First-principles data

- (10-10)-oriented CaBa2Te3 surface (P-3m1), Te (out of BaTe) termination above Ba (out of BaTe) and CaTe, from the bulk band edges: HSE06 EA 3.90 eV